r2SCAN+rVV10 on rev-vdW-DF2 geometries run on bare (110)-oriented RuAl surface, ordered monolayer of the sulfonic acid C6H6O3S (R-SO3H → RSO3* + ½ H2, R = phenyl), coverage 3.99 molecules nm⁻², 2 per surface cell (remark: this kind of calculation missed its lab check; r2SCAN+rVV10's magnetism here may be an artefact; such changes were mostly too negative) finished: coating-induced work function change = -2.52 eV
optB88-vdW on rev-vdW-DF2 geometries run on bare tetragonal SrTiO3(001), TiO2-ended, ordered monolayer of the sulfonic acid C6H6O3S (R-SO3H → RSO3* + H*, R = phenyl, H* on a surface anion), coverage 2.2 molecules nm⁻², 2 per surface cell (remark: this kind of calculation missed its lab check; such changes were mostly too negative) finished: change in work function after coating, taken as the vacuum-level step with band bending neglected = 0.56 eV
optB88-vdW on rev-vdW-DF2 geometries run on bare TiC(100), ordered monolayer of the amine C8H19N (R-NH2 → RNH2*, R = octyl), 3.57 molecules per nm², 1 per cell (remark: this kind of calculation missed its lab check; such changes were mostly too negative; noisy by about 0.05 eV) finished: coating-induced work function change = -1.98 eV
BEEF-vdW on rev-vdW-DF2 geometries run on clean rutile SnO₂(110), ordered monolayer of the carboxylic acid C7HF5O2 (R-COOH → RCOO* + H*, R = pentafluorophenyl, H* on a surface anion), coverage 1.86 molecules nm⁻², 2 per surface cell (remark: this kind of calculation missed its lab check; sensitive to the slab's thickness; such changes were mostly too negative) finished: change in work function after coating, taken as the vacuum-level step with band bending neglected = -1.00 eV
optB88-vdW on rev-vdW-DF2 geometries run on bare rutile TiO2(110), ordered monolayer of the sulfonic acid C18H38O3S (R-SO3H → RSO3* + H*, R = octadecyl, H* on a surface anion), 2.61 molecules per nm², 1 per cell (remark: this kind of calculation missed its lab check; sensitive to the slab's thickness; such changes were mostly too negative) finished: change in work function after coating, taken as the vacuum-level step with band bending neglected = -1.05 eV
BEEF-vdW on rev-vdW-DF2 geometries run on bare (1̄11) surface of the monoclinic polymorph of ZrO₂, ordered monolayer of the thiol C11H25NS (R-SH → RS* + H*, R = 11-aminoundecyl, H* on a surface anion), coverage 2.25 molecules nm⁻², 1 per surface cell (remark: this kind of calculation missed its lab check; such changes were mostly too negative) finished: change in work function after coating, taken as the vacuum-level step with band bending neglected = -1.30 eV
BEEF-vdW on rev-vdW-DF2 geometries run on unmodified copper (110), ordered monolayer of the amine C18H39N (R-NH2 → RNH2*, R = octadecyl), coverage 3.72 molecules nm⁻², 1 per surface cell (remark: this kind of calculation missed its lab check; such changes were mostly too negative; a thicker slab binds a little more weakly) finished: coating-induced work function change = -2.18 eV
rev-vdW-DF2 run on unmodified platinum (111), ordered monolayer of the amine C6H7N (R-NH2 → RNH2*, R = phenyl), coverage 4.28 molecules nm⁻², 2 per surface cell (remark: this kind of calculation missed its lab check; such changes were mostly too negative; not every molecule is bonded to the surface) finished: coating-induced work function change = -2.03 eV
optB88-vdW on rev-vdW-DF2 geometries run on 4H-SiC(0001), with one OH on each top Si atom, ordered monolayer of the aminosilane C10H16F9NSi (O-H* + R-SiMe2(NMe2) → O-SiMe2R* + HNMe2, R = 1H,1H,2H,2H-perfluorohexyl), 2.44 molecules per nm², 1 per cell (remark: this kind of calculation missed its lab check; on the hexagonally stacked one of this polytype's two terraces; such changes were mostly too negative; the uncoated slab has two close forms, which differ in work function) finished: change in work function after coating, taken as the vacuum-level step with band bending neglected = 0.92 eV
r2SCAN+rVV10 on rev-vdW-DF2 geometries run on unmodified cobalt (0001), ordered monolayer of the phosphonic acid C7H9O3P (R-PO(OH)2 → RPO3H* + ½ H2, R = benzyl), coverage 4.76 molecules nm⁻², 2 per surface cell (remark: this kind of calculation missed its lab check; such changes were mostly too negative) finished: coating-induced work function change = -1.55 eV
rev-vdW-DF2 run on bare (101̄0)-oriented AlN surface, ordered monolayer of the thiol C10H5F17S (R-SH → RS* + H*, R = 1H,1H,2H,2H-perfluorodecyl, H* on a surface anion), coverage 3.24 molecules nm⁻², 1 per surface cell (remark: this kind of calculation missed its lab check; such changes were mostly too negative) finished: change in work function after coating, taken as the vacuum-level step with band bending neglected = 0.64 eV
optB88-vdW on rev-vdW-DF2 geometries run on clean Ta-terminated θ-TaN(0001), ordered monolayer of the carboxylic acid C13H26O2 (R-COOH → RCOO* + ½ H2, R = dodecyl), coverage 4.48 molecules nm⁻², 1 per surface cell (remark: this kind of calculation missed its lab check; such changes were mostly too negative; noisy by about 0.05 eV; a carboxylate has bent over, and binds through its carbon too) finished: coating-induced work function change = -2.31 eV